First-principles data

orthorhombic O2 Ti1 in #72 by DFT-LDA (remark: doubtful: it includes the strain energy of another functional's geometry) → ΔE$_f$ -3.18 eV/atom; vs experiment: O2 Ti1 (rutile, P42/mnm): formation enthalpy -218 kcal/mol (298 K)
tetragonal C1 N2 Nb4 in #119 by PET-MAD-S 1.6 (machine-learned potential) → ΔE$_f$ -0.98 eV/atom
tetragonal La2 Se1 Sn1 in #123 by r2SCAN+SOC → ΔE$_f$ -1.60 eV/atom
hexagonal Al1 Ga1 Ni2 in #194 by GGA-PBEsol → ΔE$_f$ -0.50 eV/atom